First-principles data

TmV3CdO8 in Cc
functional: PBE+U
lattice constant a: 6.104 Å
lattice constant b: 10.62 Å
lattice constant c: 10.14 Å
β of the conventional cell: 90.60 °

ordered Hf0.25Zr0.75Se2 in P-4m2, tetragonal, at 1 GPa
functional: LDA
lattice constant a: 4.534 Å
lattice constant c: 13.07 Å
density: 6.698 g/cm³
mean distance to the nearest neighbour: 2.642 Å
shortest distance from Hf to its first shell of neighbours: 2.634 Å
longest distance from Hf to its first shell of neighbours: 2.960 Å

HfSnO4 in P-4m2
functional: PBEsol
lattice constant a: 3.558 Å
lattice constant c: 5.299 Å
density: 8.939 g/cm³
mean distance to the nearest neighbour: 2.038 Å
shortest distance from Sn to another atom: 2.047 Å

ordered In0.25Ga0.75N in P6_3mc, hexagonal
functional: r²SCAN
lattice constant a: 6.547 Å
lattice constant c: 5.317 Å
density: 6.395 g/cm³
mean distance to the nearest neighbour: 1.975 Å
shortest distance from In to its first shell of neighbours: 2.124 Å
longest distance from In to its first shell of neighbours: 2.168 Å

ordered In0.5Al0.5P0.5Sb0.5 in Pmm2, orthorhombic
functional: PBE
lattice constant a: 4.243 Å
lattice constant b: 4.313 Å
lattice constant c: 6.079 Å
density: 4.396 g/cm³
mean distance to the nearest neighbour: 2.547 Å
shortest distance from Sb to its first shell of neighbours: 2.655 Å

In3As2Sb in P2/m
functional: r²SCAN
lattice constant a: 7.065 Å
lattice constant b: 4.128 Å
lattice constant c: 10.22 Å
density: 6.864 g/cm³
mean distance to the nearest neighbour: 2.863 Å
β of the conventional cell: 90.42 °

cesium trichlorotitanate(III) in P6_3/mmc, hexagonal, -0.5% biaxial strain in the (0001) plane
functional: PBE
lattice constant a: 7.603 Å
lattice constant c: 5.667 Å
density: 3.361 g/cm³
mean distance to the nearest neighbour: 2.747 Å
shortest distance from Cs to its first shell of neighbours: 3.652 Å
longest distance from Cs to its first shell of neighbours: 3.803 Å

Zr2HfO6 in P-3m1, at 5 GPa
functional: PBE
lattice constant a: 3.589 Å
lattice constant c: 8.792 Å
density: 7.736 g/cm³
mean distance to the nearest neighbour: 2.194 Å
shortest distance from O to its first shell of neighbours: 2.188 Å
longest distance from O to its first shell of neighbours: 2.205 Å